DFT results

GGA-PBEsol gives NaBaMgGaSe4 (I-4) a largest harvesting figure e31,f²/ε of 10.0 GPa.
a symmetry test for piezoelectricity predicts that CaMgMn2O4 (R-3m) has a largest harvesting figure e31,f²/ε of 0.0 GPa, a hydrostatic piezoelectric coefficient of 0.0 pC/N, a largest piezoelectric shear coefficient of 0.0 pC/N and a largest coupling of a shear thickness vibration of 0.0 %.
a symmetry test for piezoelectricity gives Zn2BaO3 (Immm, #71) a largest harvesting figure e31,f²/ε of 0.0 GPa, a hydrostatic piezoelectric coefficient of 0.0 pC/N, a largest piezoelectric shear coefficient of 0.0 pC/N and a largest coupling of a shear thickness vibration of 0.0 %.
a symmetry test for piezoelectricity gives lithium metavanadate (Pbcn, #60) a largest harvesting figure e31,f²/ε of 0.0 GPa, a hydrostatic piezoelectric coefficient of 0.0 pC/N, a largest piezoelectric shear coefficient of 0.0 pC/N and a largest coupling of a shear thickness vibration of 0.0 %.
a symmetry test for piezoelectricity predicts that LiCaMgFeO4 (P21/m) has a largest harvesting figure e31,f²/ε of 0.0 GPa, a hydrostatic piezoelectric coefficient of 0.0 pC/N, a largest piezoelectric shear coefficient of 0.0 pC/N and a largest coupling of a shear thickness vibration of 0.0 %.
a symmetry test for piezoelectricity gives Ba3Zn7O10 (Pmmm) a largest harvesting figure e31,f²/ε of 0.0 GPa, a hydrostatic piezoelectric coefficient of 0.0 pC/N, a largest piezoelectric shear coefficient of 0.0 pC/N and a largest coupling of a shear thickness vibration of 0.0 %.